First-principles data

LaCoTeO6 in P6322, no. 182 by r²SCAN → formation energy -2.03 eV/atom
RaGaSi5 in Pnma by r²SCAN → formation energy -0.14 eV/atom
copper hydride in P63mc, no. 186 by r²SCAN → formation energy 0.12 eV/atom; vs measured: formation enthalpy 5.1 kcal/mol (298 K)
Nb3V5O20 in P1, no. 1 by r2SCAN+U → formation energy -2.56 eV/atom
CsLiBe2I4Cl2 in P1 by r2SCAN+rVV10 → formation energy -1.32 eV/atom
CdZnS2 in P-4m2 by r²SCAN → formation energy -0.88 eV/atom
ZrBeSi in Pnma by r²SCAN → formation energy -0.68 eV/atom
Cu2HgSiTe4 in I-4, no. 82 by r²SCAN → formation energy -0.13 eV/atom